* Ti2CN [I41/amd], interstitial Fe, an ordered alloy: optB86b-vdW on r2SCAN geometries magnetic moment of Fe 0 μB
* Ti2AlC [P63/mmc], Fe on Ti's site: PBEsol on r2SCAN geometries magnetic moment of Fe 1.06 μB
* PtAl2 (platinum dialuminide) [Fm-3m, No. 225], Fe_Pt: optB86b-vdW on r2SCAN geometries magnetic moment of Fe 0.68 μB
* TaC (tantalum monocarbide) [Fm-3m, No. 225], vacancy-mediated migration of iron, substituting for Ta, as a complex with a vacant Ta site: optB86b-vdW on r2SCAN geometries magnetic moment of Fe (in the lowest state) 2.22 μB
* BAs (boron arsenide) [F-43m, No. 216], Fe substituting for B at the (111) coherent twin boundary, ortho-twin, in the 0 charge state: DFT-r2SCAN magnetic moment of Fe (on the site nearest the fault plane) 1.01 μB, magnetic moment of Fe (far from the fault) 1.00 μB